First-principles data

MgS [R3m] by r2SCAN -> density ρ 2.06 g/cc, energy relative to competing phases 24 meV per atom, energy of cohesion 3.98 eV atom⁻¹ [experimental value: MgS (Fm-3m): cohesive energy 739 kJ/mol (heats of formation); MgS (cubic, Fm-3m): density 2.68 g/cm³ (theoretical density)]
Lu₈Zr₇N₆ [R3m] by r2SCAN (remark: the magnetic order is undecided) -> highest magnetic moment on any atom 0.20 Bohr magnetons, net magnetization 0.02 T, Fermi-level spin polarization magnitude 15 %, lowest energy among non-FM spin configurations, referenced to FM 1 meV per magnetic atom